First-principles data

Within GGA-PBEsol, the (1 0 0) facet of HfTi2 intermetallic in #12 (9.7-Å-thick slab) is found to have a surface energy σ of 1.80 J m-2.
The (110) surface of Ti2AuCu in P4mm (6.8 Å film) was studied in GGA-PBEsol, where its surface energy σ equals 1.88 J m-2.
The (110) surface of B2 NiMn in Pm-3m (6.1 Å film) was studied in GGA-PBE (remark: doubtful: it includes the strain energy of another functional's geometry), where its surface energy σ equals 1.75 J m-2.
Within GGA-PBE, a CsCl-type CsI(1 1 0) slab (16.5-Å-thick slab) is found to have a surface energy σ of 0.10 J m-2.
Within GGA-PBE, a Si3C(11-20) slab in #160 (5.1-Å-thick slab) is found to have a surface energy σ of 1.02 J m-2.
The (11-20) facet of RuPt intermetallic in #187 (9.6-Å-thick slab) was studied in DFT-LDA (remark: doubtful: it includes the strain energy of another functional's geometry), where its surface energy σ equals 2.91 J m-2.
Within EAM (force field), the (1 1 0) facet of Fe2PtNi intermetallic in #47 (4.2-Å-thick slab) is found to have a surface energy σ of 2.13 J m-2.
Within MACE-MPA-0 (machine-learned potential), the (0 0 1) facet of AuSn2 intermetallic in #139 (12.9-Å-thick slab) is found to have a surface energy σ of 0.28 J m-2.
The (10-10) facet of CaHgSb (calcium mercury antimonide) in #189 (13.8-Å-thick slab) was studied in PBE+D3 (remark: doubtful: it includes the strain energy of another functional's geometry), where its surface energy σ equals 0.40 J m-2.
The (1 1 0) facet of Ta3MoCo2 intermetallic in #42 (8.6-Å-thick slab) was studied in EAM (force field), where its surface energy σ equals 2.25 J m-2.
a CsCl-type RhAl(1 1 0) slab (8.5-Å-thick slab) was studied in GGA-PBEsol (remark: doubtful: it includes the strain energy of another functional's geometry), where its surface energy σ equals 2.12 J m-2.
The (1 0 0) facet of YNbO4 (yttrium niobium oxide) in #4 (5.1-Å-thick slab) was studied in GGA-PBEsol, where its surface energy σ equals 0.98 J m-2.
Within SevenNet-l3i5 (machine-learned potential), the (0 1 0) facet of Li2PdO2 (lithium palladium oxide) in #71 (3.8-Å-thick slab) is found to have a surface energy σ of 0.59 J m-2.
a NiAs-type NiTe(11-20) slab (6.0-Å-thick slab) was studied in GGA-PBE (remark: doubtful: it includes the strain energy of another functional's geometry), where its surface energy σ equals 0.46 J m-2.
Experiment gives KCl (Fm-3m) a mean surface energy of 0.11 J/m² (298 K). a B2 KCl(1 1 0) slab (10.8-Å-thick slab) was studied in GGA-PBE, where its surface energy σ equals 0.18 J m-2.
The (010) surface of MgZn3O4 in Cm (8.1 Å film) was studied in GGA-PBEsol, where its surface energy σ equals 1.14 J m-2.